First-principles data

| compound | case | method | remark | log10 of the number of barrier crossings per second per free site from the gas at 1 Torr and 200 °C | log10 of the number of barrier crossings per second per free site from the gas at 1 Torr and 300 °C | log10 of the number of barrier crossings per second per free site from the gas at 1 Torr and 400 °C | base-10 log of the elementary-step rate constant, in s⁻¹, from the adsorbed initial state at 100 °C | base-10 log of the elementary-step rate constant, in s⁻¹, from the adsorbed initial state at 200 °C | base-10 log of the elementary-step rate constant, in s⁻¹, from the adsorbed initial state at 300 °C |
|---|---|---|---|---|---|---|---|---|---|
| hydroxylated α-cristobalite SiO2(101) (single silanols, 4.9 OH/nm²) | reaction O-Ta(NMe2)2(OH)2* + H2O → O-Ta(NMe2)(OH)3* + HNMe2 (co-reactant's ligand exchange; following O-H* + Ta(NMe2)5 → O-Ta(NMe2)4* + HNMe2 and then O-Ta(NMe2)4* + H2O → O-Ta(NMe2)3(OH)* + HNMe2 and then O-Ta(NMe2)3(OH)* + H2O → O-Ta(NMe2)2(OH)2* + HNMe2; the grafted Ta is bonded to one O and one OH of the surface), 1.63 nm² cell | transition-state theory on HSE06-D3(BJ)//r2SCAN+rVV10 with a ωB97M-V cluster correction | r2SCAN+rVV10 missed its lab check on barriers; the products lie above the transition state | 4.6 | 4.1 | 3.7 | 7.6 | 8.6 | 9.3 |